First-principles data

HSE06 run on Cu2AgVTe4 (space group P-42m) (remark: doubtful: it includes the strain energy of another functional's geometry) finished: ΔH_mix relative to Cu₃VTe₄ (P4̄3m) and Ag₃VTe₄ (P4̄3m) = -3.270 meV atom⁻¹